DFT results

compound, symmetry, system, functional, remark, result
Hf3ZrSe8, #164, "neutral missing selenium atom (site 2 of 4), calculated in a cell of 36 atoms", PBE+D3(BJ), -, average outward breathing displacement of the defect's nearest neighbours 0.315 Å; largest displacement of a host atom 0.339 Å
TaGa3, -, "(100)-cut slab, roughly 10 Å in thickness, outermost Ga sites occupied by Al", GGA-PBEsol, -, work function Φ 4.50 eV
TeSe, C2, "(100) surface, 11.1 Å film", GGA-PBEsol, -, surface energy γ 0.47 J/m2
PdPb2, #140, "copper replacing palladium, 1 out of 8", WC, doubtful: it includes the strain energy of another functional's geometry, ΔE_sub 0.93 eV
As2Se3, -, "neutral missing arsenic atom in a sheet, calculated in a cell of 30 atoms", GGA-PBEsol, -, vertical height h between the lowest and highest atoms 3.322 Å; average outward breathing displacement of the defect's nearest neighbours -0.234 Å; largest displacement of a host atom 0.925 Å
L12 LaSn3, Pm-3m, "(111) surface, 5.5 Å film", GGA-PBEsol, -, ⟨d_NN⟩ 3.199 Å; z_max − z_min of the slab's atomic positions 2.670 Å; smallest interatomic separation 3.149 Å
InS, #194, "free-standing 2D crystal, 1 layer thick", PBE+D3(BJ), -, formation energy -0.55 eV per atom
Td-WTe2, -, "free-standing 2D crystal, 1 layer thick", r2SCAN+rVV10, doubtful: it includes the strain energy of another functional's geometry, formation energy -0.03 eV per atom
In2SeS, #187, biaxially strained by +0.8% in the (0001) plane, DFT-LDA, -, calculated energy gap between occupied and unoccupied states 0.168 eV
InAlN2, #122, -, DFT-LDA, doubtful: it includes the strain energy of another functional's geometry, formation energy -0.91 eV per atom
In2GaSe3, #8, "free-standing 2D crystal, 2L", HSE06@PBE, -, calculated band gap 1.74 eV
TiIrO4, Cmmm, -, GGA-PBEsol, -, formation energy -1.96 eV per atom
Ag2Cu2Al, #160, "(11-20) slab, 5.6 Å thick film", r²SCAN, doubtful: it includes the strain energy of another functional's geometry, surface energy γ 1.15 J/m2
rock-salt ZrN, -, "(001) slab, 20.5 Å thick film", PET-OMat-S (machine-learned potential), -, surface energy γ 1.17 J/m2
NaAlSi, #129, -, r2SCAN+D4, -, electronic density of states near the Fermi level (within about 0.4 eV) 0.109 states/eV per atom
HfZrO4, #59, "(100) slab, 8.9 Å thick film", GGA-PBE, -, IP 5.06 eV
NH4CdCl3-type RbPbI3, -, "(010) slab, 9.5 Å thick film", GGA-PBEsol, -, electron affinity (EA) 3.06 eV
Cd2ZnS3, #36, "neutral missing cadmium atom (site 2 of 2), relative to the pure elements, supercell of 24 atoms", DFT-LDA, doubtful: it includes the strain energy of another functional's geometry, E_form 4.36 eV
Au2Ag, #71, "(010) slab, 4.1 Å thick film", EAM (force field), -, surface energy γ 1.03 J/m2
Cu3TaSe3S, #160, -, GGA-PBE, -, static k value 6.9
Ti4CN3, #12, -, GGA-PBEsol, -, electronic density of states near the Fermi level (within about 0.2 eV) 0.361 states/eV per atom
Rb6PAs, #187, "(11-20) slab, 12.2 Å thick film", GGA-PBE, -, ⟨d_NN⟩ 3.456 Å; z_max − z_min of the slab's atomic positions 10.54 Å; smallest interatomic separation 3.309 Å
t-ZrO2, -, "niobium replacing zirconium, 1 out of 8", GGA-PBE, -, net spin magnetisation per cell 1 μB; maximum site-projected spin moment 0.751 μB
Li3Sc, #71, -, GGA-PBEsol, -, formation energy 0.19 eV per atom